According to r2SCAN+U, Cl₈NpSn₂Tl in P1̄, no. 2 has an energy above the convex hull of 59 meV atom⁻¹ and a crystal density of 4.08 g/cm3.

At the r2SCAN+rVV10 level, AuRb₂S₄Sb in Pbcm, no. 57 shows a CBM effective mass of 0.61 m_e.

At the DFT-r2SCAN level, Au₃HfPd₄ in I4/mmm, no. 139 (remark: metallic, and in good metals electrons carry most of the heat) shows a Pugh ratio (K/G) of 3.58, a speed of sound (longitudinal) of 3.93 km s⁻¹, a shear-wave speed cs of 1.77 km s⁻¹, a mean acoustic wave velocity of 2.00 km s⁻¹, a Debye temperature of 234 K and a κ_min of 0.64 W/m-K.

At the DFT-r2SCAN level, Ni₁₅Zn₄Zr in P4/mmm, no. 123 shows an unscreened plasma frequency of 3.50 eV, a root mean square (RMS) electron velocity on the Fermi surface of 2.95 ×10⁵ m/s, an electrical resistivity times electron MFP of 14.6 ×10⁻¹⁶ Ω m², a lowest plasma frequency ωp of 2.42 eV, a maximum Drude plasma frequency of 3.93 eV and a ρ × λ (best axis) of 11.2 ×10⁻¹⁶ Ω m².

According to r2SCAN+rVV10 shifted to the HSE06 gap, Rb₂TaTe₃ in P1̄, no. 2 has a calculated E_onset − Eg of 0.05 eV, a direct absorption edge (α = 10 μm⁻¹) of 2.59 eV, a 589 nm absorption coefficient due to k-conserving transitions of 2.8 per μm and an ideal solar cell efficiency for a 0.5 μm thick absorber with direct absorption only of 24.0 %.

At the r2SCAN+rVV10 level, Pr2Br5 in P21/m (remark: 4f levels left out; 4f moments left out) shows a band gap pressure coefficient of -38.9 meV/GPa, a calculated derivative of the band gap with respect to ln V of 1.08 eV, a calculated volume deformation potential of the minimum direct band gap of 0.20 eV, a d ln μ/d ln V of the magnetic moment μ of 0.11 and a B of 27.8 GPa.

According to DFT-r2SCAN, AgIn2S4 in Fd-3m has a bulk elastic modulus of 71 GPa.

According to DFT-r2SCAN, BaZnAl2 in R3m has a N_5d(EF) of Ba in states/(eV·Ba atom) of 0.86, a N_3d(EF) of Zn in states/(eV·Zn atom) of 0.011 and a N_3p(EF) of Al in states/(eV·Al atom) of 0.32.

According to DFT-r2SCAN, MgCr2V2S8 in Imm2 has a mh* (∥ b) of 2.9 m_e, a hole effective mass along the a axis of 3.8 m_e and an effective mass of holes in the c direction of 4.8 m_e.

At the DFT-r2SCAN level, Sc2CuGa2 in P4/mbm shows an optical reflectivity R at 450 nm of 51 %, an optical reflectivity R at 550 nm of 49 %, an optical reflectivity R at 633 nm of 53 % and an optical reflectivity R at 650 nm of 55 %.

At the DFT-r2SCAN level, Au₆GeZn in I4/mmm, no. 139 shows a mean ε2 over 800–2500 nm (interband only, no Drude term) of 54.

At the DFT-r2SCAN level, Co₂La₃Mg₂ in C2/m, no. 12 shows an avg. Bader charge (La) of 0.92 e, an avg. Bader charge (Mg) of -0.14 e and an avg. Bader charge (Co) of -1.24 e.